Mg1 Te2 Zn1 in I-42d, tetragonal, (110)-plane biaxial strain: -1% by DFT-HSE06 -> computed E_gap 2.71 eV
CaRuO4 in I41/a by DFT-r2SCAN (remark: without LO-TO splitting) -> highest Γ-point phonon frequency 835 cm^-1